Simulation summary

Formula; Symmetry; Theory; Real permittivity ε′ at 633 nm; Imaginary part of the dielectric function at 633 nm
Sr2PdGa7; P-4m2; DFT (r2SCAN); 1.4; 26